Calculated properties

* Ag$_{2}$BrCl$_{4}$Cu$_{3}$ (space group R3m, no. 160): PET-OMat-S (machine-learned potential) ΔH$_{f}$ -0.50 eV atom⁻¹